Computed values

| crystal | symmetry | case | functional | remark | result |
|---|---|---|---|---|---|
| tetragonal Cs₂PdI₂Br₄ | No. 139 | (112) surface plane, outermost layer Br, subsurface I | r2SCAN+rVV10 | - | surface energy 0.24 J/m2 |
| orthorhombic CaLaZn₃ | No. 63 | (010) surface plane, outermost layer Ca, subsurface Zn | r2SCAN | - | work function 2.84 eV |
| YZnAsO | P4/nmm | (101) surface, ending in As over ZnO | r2SCAN | - | outer atoms move out from slab middle (As) 0.14 Å |
| InGaN2 | I-42d | Sn on In's site, in equilibrium with the phases into which the crystal would decompose | r2SCAN with HSE06 band edges | - | formation energy with Fermi level at valence band top (charge +1) -1.38 eV; formation energy with Fermi level at valence band top (charge 0) 0.11 eV |
| double perovskite barium indium tantalate | - | K_Ba center, under the most favorable growth conditions for the defect | r2SCAN with HSE06 band edges | - | formation energy with Fermi level at valence band top (charge +1) 1.41 eV; formation energy with Fermi level at valence band top (charge 0) 1.45 eV; formation energy with Fermi level at valence band top (charge -1) 2.08 eV |
| pyrite-type MgSe2 | Pa-3 | interstitial H, in the growth that favours it most | r2SCAN with HSE06 band edges | further charges may be stable | formation energy with Fermi level in mid gap 1.75 eV |
| monoclinic TaOI₂ | No. 12 | hole self-trapping | r2SCAN+rVV10 | - | trapping energy 0.29 eV; level above valence band 0.84 eV; distortion energy 0.55 eV; hopping barrier 0.16 eV |
| Ag2MgGeS4 | I-4 | Ag vacancy, site 2c at 0 0.5 0.25, in the growth that favours it most | r2SCAN with HSE06 band edges | further charges may be stable | formation energy with Fermi level in mid gap 0.38 eV |
| TiRh4In3 | I4/mmm | (114) surface, ending in TiRh4In3 over TiRh4In3 | r2SCAN | - | outer atoms move out from slab middle (Rh) -0.17 Å; outer atoms move out from slab middle (Ti) -0.20 Å |
| rhombohedral Fe₃AlC | No. 166 | (10-11) surface plane, outermost layer FeAl, subsurface Fe₂C | r2SCAN | - | work function 4.53 eV |
| tetragonal V₇Sn | No. 139 | (001) surface plane, outermost layer VSn, subsurface 2 V and, on the other side, outermost layer 2 V, subsurface 2 V and 2 V | r2SCAN | - | mean surface energy 1.71 J/m²; mean tensile surface stress averaged over directions 2.0 N/m |
| InTa0.5Nb0.5O4 | P2/c | random alloy | HSE06 | - | calculated band gap with spin-orbit coupling 4.96 eV; calculated least direct gap 5.13 eV; calculated gap bowing 0.41 eV |
| orthorhombic ordered Mg₀.₅Zn₀.₅O | No. 33 | (010) surface plane, outermost layer MgZnO₂, subsurface MgZnO₂, pattern: 1 of 2 that end so | r2SCAN | - | filled surface states above valence top 0.18 eV; tensile surface stress averaged over directions -0.4 N/m |
| corundum-type gallia | - | V_O center | r2SCAN with HSE06 band edges | further charges may be stable | zero phonon line (hole capture at charge 0) 3.09 eV; relaxation energy (hole capture at charge 0) 1.43 eV; mean phonon energy (hole capture at charge 0) 41 meV; lower bound on the Huang Rhys factor (hole capture at charge 0) 34.5; classical barrier to nonradiative capture (hole capture at charge 0) 0.48 eV; emission peak if radiative (hole capture at charge 0) 1.66 eV |
| Ba2TiSnO6 | Fm-3m | Sb on Sn's site, in the growth that favours it most | r2SCAN with HSE06 band edges | - | formation energy with Fermi level at valence band top (charge +1) -3.11 eV |
| cubic yttrium(III) oxide | - | Al_Y-Zr_Y | PBE0 | - | transition level above valence band (+2/+1) 1.05 eV; transition level above valence band (+1/0) 5.42 eV; transition level above valence band (0/-1) 5.71 eV |